Computed values

VS2, freestanding sheet; r2SCAN meta-GGA; highest spin moment of any atom: 1.006 Bohr magnetons
VWF6Cl2 in Fm-3m; LAK; highest spin moment of any atom: 2.657 Bohr magnetons
NiBaF4 in Cmc21, uniaxial strain ε = +1.5% along [100]; DFT (PBEsol); highest spin moment of any atom: 1.682 Bohr magnetons; energy relative to the unstrained structure: 0.895 meV atom⁻¹; axial stress under uniaxial loading (tensile positive): 1.438 GPa; vs measured: unstrained NiBaF4 (Cmc21): ordered moment = 2 μB (for Ni, approximate, moments along b)
Co2Rb3O4 in Cmcm; PBE+U; highest spin moment of any atom: 1.720 Bohr magnetons
GaCo2Fe in Cmmm, (001)-plane biaxial strain: +3%, cell clamped out of plane; DFT (PBEsol); highest spin moment of any atom: 2.793 Bohr magnetons; energy relative to the unstrained structure: 25.81 meV atom⁻¹; ⟨σ∥⟩ (tension positive): 11.83 GPa
MnMgOS in Cm; r2SCAN meta-GGA; highest spin moment of any atom: 4.309 Bohr magnetons
VHfO4 in Cmmm, uniaxial strain ε = -0.8% along [100]; r2SCAN+rVV10; highest spin moment of any atom: 1.009 Bohr magnetons
MnS in P63/mmc, uniaxial strain ε = -3.6% along [0001]; DFT (PBE); highest spin moment of any atom: 3.881 Bohr magnetons; energy relative to the unstrained structure: 9.332 meV atom⁻¹; axial stress under uniaxial loading (tensile positive): -4.977 GPa; vs measured: unstrained MnS (α, Fm-3m): ordered moment = 5 μB (for Mn, low temperature, neutron diffraction)
Mn5Li2Si4O14 in P1; PBE+U; highest spin moment of any atom: 4.630 Bohr magnetons
Zn2Co3O8 in P63mc, (0001) plane strained biaxially by -1%; r2SCAN meta-GGA; highest spin moment of any atom: 0.672 Bohr magnetons; energy relative to the unstrained structure: 2.400 meV atom⁻¹; ⟨σ∥⟩ (tension positive): -3.721 GPa
TiNbHf2O8 in Pmm2; WC; highest spin moment of any atom: 0.506 Bohr magnetons
CeB6 in Pm-3m, -0.5% uniaxial strain along [111]; DFT-LDA; highest spin moment of any atom: 0.572 Bohr magnetons; vs measured: unstrained CeB6 (CaB6 type, Pm-3m): ordered moment = 0.7 μB (for Ce, 1.3 K)
Y2CrMnO6 in P21/c; PBE+U; highest spin moment of any atom: 3.870 Bohr magnetons
GaCoBa3O6 in R-3c; PBE+U; highest spin moment of any atom: 0.000 Bohr magnetons
CoBaGe in P213; DFT (PBE); highest spin moment of any atom: 0.010 Bohr magnetons
MnBiS3 in C2/m; rev-vdW-DF2; highest spin moment of any atom: 2.576 Bohr magnetons
VBr2 in P-3m1, cell parameters taken from VI2; LDA (VWN); highest spin moment of any atom: 2.605 Bohr magnetons
V2GeO4F2 in Pnma; r2SCAN+rVV10; highest spin moment of any atom: 1.521 Bohr magnetons
ZnMnO2 in Pmc21; DFT (PBE); highest spin moment of any atom: 4.375 Bohr magnetons
FePtGe2 in P21, -1.2% biaxial strain in the (001) plane; WC; highest spin moment of any atom: 1.610 Bohr magnetons
MnCrO3F2 in Cmcm; r2SCAN meta-GGA; highest spin moment of any atom: 4.440 Bohr magnetons
Mn3LiK2F12 in C2/m; r2SCAN meta-GGA; highest spin moment of any atom: 3.740 Bohr magnetons
MnCl2 in C2/m, (001) plane strained biaxially by -3%; r2SCAN meta-GGA; highest spin moment of any atom: 4.437 Bohr magnetons
Ni2MnZr3Si6 in Immm; DFT (PBE); highest spin moment of any atom: 0.000 Bohr magnetons
tetragonal FeBiO3; LDA+U; highest spin moment of any atom: 3.978 Bohr magnetons; vs measured: FeBiO3 (R3c): ordered moment = 3.75 μB (for Fe)
Eu2IrZn3 in P63/mmc; PBE+U; highest spin moment of any atom: 6.750 Bohr magnetons
CsAlMnO4 in Imm2; PBE+U; highest spin moment of any atom: 3.110 Bohr magnetons
TiNiY2O6 in P4/mmm; DFT (PBE) (remark: not the ground state; doubtful); highest spin moment of any atom: 0.418 Bohr magnetons
Fe3AgRb2F12 in C2/m; r2SCAN meta-GGA; highest spin moment of any atom: 4.270 Bohr magnetons
Co15Au4Sb in P4/mmm; DFT (PBE); highest spin moment of any atom: 1.740 Bohr magnetons
Ba2AsVO6 in P4/mmm; DFT (PBE); highest spin moment of any atom: 0.143 Bohr magnetons
V4Na2O9 in C2/m; PBE+U; highest spin moment of any atom: 1.090 Bohr magnetons